With HSE03, we obtain for cubic Pd$_{6}$Zn$_{2}$B (#225) (in the Mg$_{2}$Pd$_{6}$B lattice) a D(E) averaged from about 0.2 eV below to about 0.2 eV above E$_{F}$ of 0.216 states/eV per atom.
Calculations on tetragonal Ag$_{3}$TiZr$_{2}$ (#123) (in the Zr$_{2}$TiZn$_{3}$ lattice) with WC yield a D(E) averaged from about 0.2 eV below to about 0.2 eV above E$_{F}$ of 1.185 states/eV per atom, a near-E$_{F}$ spin polarization of 3.98 % and a highest spin magnetic moment among all atomic sites of 0.723 Bohr magnetons.
Calculations on Fe5Al3 (Cmmm) with BEEF-vdW yield a D(E) averaged from about 0.2 eV below to about 0.2 eV above E$_{F}$ of 1.152 states/eV per atom, a near-E$_{F}$ spin polarization of -62.58 % and a highest spin magnetic moment among all atomic sites of 2.497 Bohr magnetons.
Calculations on orthorhombic PdCoB$_{2}$ (#26) with GGA-PBEsol yield a D(E) averaged from about 0.2 eV below to about 0.2 eV above E$_{F}$ of 0.568 states/eV per atom, a Hill-averaged shear modulus G$_{H}$ of 90.60 GPa, an isotropic Young's modulus in the Voigt–Reuss–Hill (VRH) scheme of 243.6 GPa, a polycrystalline Poisson's ratio ν (Hill average) of 0.344, a longitudinal wave velocity of the polycrystalline aggregate of 6.628 km/s and a transverse wave speed c$_{T}$ in a polycrystalline solid of 3.229 km/s.
Calculations on YIr2B2 (Fddd) with GGA-PBEsol yield a D(E) averaged from about 0.2 eV below to about 0.2 eV above E$_{F}$ of 0.467 states/eV per atom.
With WC, we obtain for Hf2Ni3Si4 (P-3m1) a D(E) averaged from about 0.2 eV below to about 0.2 eV above E$_{F}$ of 0.352 states/eV per atom.
Calculations on hexagonal GaV$_{2}$Si (#194) with r²SCAN yield a D(E) averaged from about 0.2 eV below to about 0.2 eV above E$_{F}$ of 0.844 states/eV per atom.
Calculations on IrCo3 (Imm2) (-0.8% biaxial strain in the (001) plane) with GGA-PBEsol yield a D(E) averaged from about 0.2 eV below to about 0.2 eV above E$_{F}$ of 1.139 states/eV per atom, an average v$_{F}$ of 2.687 10⁵ m/s, a near-E$_{F}$ spin polarization of -7.84 %, a highest spin magnetic moment among all atomic sites of 1.625 Bohr magnetons, a strain energy E$_{s}$ of 2.589 meV/atom and an average in-plane stress (σ$_{xx}$ + σ$_{yy}$)/2 (tensile > 0) of -4.266 GPa.